First-principles data

Within optB86b-vdW, phosphorus replacing selenium (P_{Se}) in KMo3Se3 (potassium molybdenum selenide) (P6_3/m) (1/12 substitution) (remark: doubtful: it includes the strain energy of another functional's geometry) is found to have a substitution energy of 0.55 eV.

Au substituting for Hg in CsCl-type LiHg (Pm-3m) (1 in 16) was studied in MACE-MPA-0 (machine-learned potential), where its substitution energy equals -0.31 eV.